## YBiS2Se (P2/m)
rev-vdW-DF2 results
remark: doubtful
conduction-band effective mass: 0.31 m_e

## Mg<sub>2</sub>Cd<sub>2</sub>Hg<sub>2</sub>TeS<sub>5</sub> (#5)
GGA-PBEsol results
conduction-band effective mass: 0.11 m_e

## Tl<sub>2</sub>SCl<sub>6</sub> (#71)
r²SCAN+rVV10 results
remark: doubtful
conduction-band effective mass: 0.55 m_e

## CsKTe (#166)
TASK results
conduction-band effective mass: 0.39 m_e

## BeMg<sub>3</sub>Te<sub>3</sub>S (#8)
vdW-DF3-opt2 results
conduction-band effective mass: 0.25 m_e

## Tl<sub>3</sub>SbSe<sub>3</sub> (#160)
TASK results
conduction-band effective mass: 0.36 m_e

## CdSnGeO2Br2 (Cm)
r²SCAN+rVV10 results
conduction-band effective mass: 0.50 m_e

## NaScOsH6 (F-43m)
GGA-PBEsol results
conduction-band effective mass: 0.84 m_e

## NaTlI2 (R3m)
TASK results
conduction-band effective mass: 0.76 m_e

## CaCu<sub>2</sub>SiS<sub>4</sub> (#121)
mBJ results
conduction-band effective mass: 0.96 m_e

## ZrPbO4 (I41md)
r²SCAN+rVV10 results
conduction-band effective mass: 0.29 m_e

## ordered Ga<sub>0.6</sub>Al<sub>0.4</sub>P<sub>0.2</sub>As<sub>0.8</sub> (#160)
r²SCAN results
conduction-band effective mass: 0.19 m_e

## NaAg<sub>3</sub>Cl<sub>2</sub>I<sub>2</sub> (#5)
HSE results
conduction-band effective mass: 0.29 m_e

## K<sub>3</sub>Lu<sub>3</sub>Se<sub>4</sub>S<sub>2</sub> (#12)
GGA-PBEsol results
remark: doubtful
conduction-band effective mass: 0.52 m_e

## CsRbS (R-3m)
r²SCAN results
conduction-band effective mass: 0.36 m_e

## ordered In<sub>0.75</sub>Ga<sub>0.25</sub>As<sub>0.5</sub>Sb<sub>0.5</sub> (#8)
HISS+SOC results
remark: doubtful: the gap is so narrow that the bands may be inverted
conduction-band effective mass: 0.03 m_e

## MgGa2SnAs4 (I-42m)
DFT-LDA results
remark: doubtful: the gap is so narrow that the bands may be inverted
conduction-band effective mass: 0.02 m_e

## TiRuAl2 (F-43m)
vdW-DF3-opt1 results
conduction-band effective mass: 0.41 m_e

## CsRbK<sub>2</sub>ZnP<sub>2</sub> (#160)
GGA-PBEsol results
conduction-band effective mass: 0.28 m_e

## ordered In<sub>0.2</sub>Ga<sub>0.8</sub>As<sub>0.4</sub>P<sub>0.6</sub> (#160)
HSE results
conduction-band effective mass: 0.10 m_e

## Na<sub>2</sub>Li<sub>2</sub>HfO<sub>4</sub> (#12)
r²SCAN results
conduction-band effective mass: 0.59 m_e

## Mg<sub>3</sub>Nb<sub>2</sub>O<sub>8</sub> (#12)
GGA-PBEsol results
conduction-band effective mass: 2.34 m_e

## NaSrZnBi (#216)
r²SCAN results
conduction-band effective mass: 0.22 m_e

## ordered Cu<sub>2</sub>FeSi<sub>0.5</sub>Ge<sub>0.5</sub>S<sub>4</sub> (#6)
r²SCAN+rVV10 results
remark: doubtful
conduction-band effective mass: 1.57 m_e

## ScBiSe3 (P21/m)
mBEEF results
conduction-band effective mass: 0.77 m_e

## BeCdGe<sub>2</sub>As<sub>4</sub> (#82)
WC results
remark: doubtful: the gap is so narrow that the bands may be inverted
conduction-band effective mass: 0.03 m_e

## FrK<sub>2</sub>I<sub>2</sub>Cl (#8)
TM results
conduction-band effective mass: 0.38 m_e

## Cu<sub>2</sub>ZnSiS<sub>2</sub>Te<sub>2</sub> (#42)
TASK results
conduction-band effective mass: 0.34 m_e

## V4Se4Br3Cl (Cm)
HSE06+D3(BJ) results
conduction-band effective mass: 1.11 m_e

## ordered Ca<sub>2</sub>Sn<sub>0.5</sub>Ge<sub>0.5</sub>P<sub>2</sub> (#8)
r²SCAN results
conduction-band effective mass: 0.32 m_e

## ordered GeS<sub>0.4</sub>Se<sub>0.6</sub> (#166)
HISS results
remark: doubtful
conduction-band effective mass: 0.12 m_e

## TiSb<sub>2</sub>O<sub>6</sub>F<sub>2</sub> (#147)
MS1 results
remark: doubtful
conduction-band effective mass: 1.34 m_e